Calculated properties

We ran PBEsol on HSE06 geometries on Ti on Hf's site next to Zr on Hf's site in HfO2 (space group Pca21) (charge -2, spin 1, about C1 symmetry) (remark: the electron may be partly the host's own) and found that its net spin magnetization summed over all Hf sites is 0.21 electrons, its net spin magnetization summed over all O sites is 0.31 electrons, its net spin magnetization summed over all Ti sites is 1.44 electrons and its net spin magnetization summed over all Zr sites is 0.03 electrons.